Q: What does HSE06 on r2SCAN geometries give for a Zn atom (bonded to 4 O; 3.52 Å from the defect) at an O vacancy holding two H (charge 0; as two H on metals; the missing O was bonded to 2 In and 1 Zn; nearest metals In at 2.0 Å, In at 2.1 Å, Zn at 2.2 Å, Ga at 2.9 Å and Zn at 3.3 Å) in a-InGaZnO₄ (cooling rate 3 K/ps) (remark: such values missed their lab check; a learned potential made the glass)?
A: The ⁶⁷Zn quadrupole coupling C_Q (eQV_zz/h) is -24.1 MHz.

Q: What does DD-PBE0 give for F occupying the oxygen site in amorphous 10:1:1 In-Ga-Zn oxide (O site, original bond lengths 1.84 Å (Ga), 2.04 Å (In), 2.14 Å (In)) (remark: a learned potential made the glass; not checked against measurements; one site in one model; includes a lasting rearrangement of the glass)?
A: The (1+/1-) thermodynamic transition level below the conduction band edge is -0.48 eV.

Q: What does DD-RSH-CAM give for Ta_B in Al₇BN₈ in Cm (ordered phase of the alloy) (remark: a charge may not be stable; the carriers may be the host's own; a further charge may be stable)?
A: The lowest stable charge state q is -4 e.

Q: What does RPBE//rev-vdW-DF2 give for H–O bond cleavage in adsorbed OH, leaving H* and O*, on Al₃Sc(111) with mixed Al/Sc termination (remark: not checked against measurements)?
A: The ΔE_rxn (species adsorbed separately) is -1.02 eV.

Q: What does RPBE//r2SCAN+rVV10 give for the reaction AlMe2(OiPr) → AlMe(OiPr)* + Me* (AlMe2(OiPr) = isopropoxodimethylaluminium) on Ru(0001) (clean surface) (supercell area of 1.01 nm²) (remark: not checked against measurements)?
A: The reaction energy from the separated reactants to the adsorbed products, with the surface annealed is -0.88 eV.

Q: What does HSE06 give for the Cl_S-C_S complex in molybdenite (molybdenum disulfide) in P6₃/mmc (2H phase, experimental lattice constants, charge state -1, C_3v symmetry)?
A: The average distance between the defect C atom and 3 neighboring Mo atoms is 1.985 angstrom.

Q: What does r2SCAN+rVV10 give for Y-substituted rutile TiO₂ (8-f.u. supercell, 2 Y_Ti, 1 oxygen vacancy) (-2% biaxially strained (110) film, most favorable arrangement found, P1 structure, a ≤ b in the ideal rutile setting) (remark: not checked against measurements; for one orientation of the dopants)?
A: The lattice constant a is 4.759 angstrom, the cell parameter along the b axis is 4.769 angstrom, the lattice constant c is 3.080 angstrom, the V_cell/Z is 34.56 Å^3 and the maximum absolute deviation of the lattice angles α, β, γ from 90° is 8.5 deg.

Q: What does RPBE//rev-vdW-DF2 give for the reaction chain-C6* → 2 CCC* on Si-terminated NiSi2(111) (chain-C6: a chain of bare carbon atoms) (remark: not checked against measurements; the surface itself rearranges)?
A: The ΔE_rxn (species adsorbed separately) is 1.06 eV.

Q: What does a collision-limit estimate on CCSD(T)//PBE0-D3(BJ) give for the gas-phase reaction SbH2 → SbH + H (remark: not checked against measurements)?
A: The maximum possible log10 k∞ at 200 °C, k∞ in s⁻¹ is -12.9, the maximum possible log10 k∞ at 300 °C, k∞ in s⁻¹ is -7.9 and the maximum possible log10 k∞ at 400 °C, k∞ in s⁻¹ is -4.4.

Q: What does HSE06 (relaxed in HSE06) give for F occupying the oxygen site in amorphous 2:3:1 In-Ga-Zn oxide (site: O, original bonds: O–Ga 1.86 Å, O–Ga 1.87 Å, O–In 2.30 Å) (remark: a learned potential made the glass; not checked against measurements; one site in one model)?
A: The (1+/1-) thermodynamic transition level below the conduction band edge is -0.54 eV.

Task: estimate the optB88-vdW//r2SCAN+rVV10 result for the reaction Si-H* + SiH3Cl → Si-SiH2Cl* + H2 on H/Si(100)-(2×1) at one H per dimer atom (supercell area of 1.18 nm²) (remark: not checked against measurements).
Answer: ΔE, separated reactants → adsorbed products -0.37 eV, energy of the separated products relative to the separated reactants -0.31 eV and gaseous product desorption energy 0.06 eV

Q: What does RPBE//r2SCAN+rVV10 give for the etch step (*C)3SiH + CF3(g) → (*C)3Si• + CHF3(g) (CF3• taking H) on 4H-SiC(0001), with one H on each top Si atom (0.98 nm² cell) (remark: not checked against measurements; on the hexagonally stacked one of this polytype's two terraces)?
A: The ΔE_ads prior to reaction (< 0 when bound) is 0.09 eV, the energy of the separated products relative to the separated reactants is -0.80 eV, the energy of the adsorbed products relative to the separated reactants is -0.78 eV and the E_des of the gaseous product is -0.02 eV.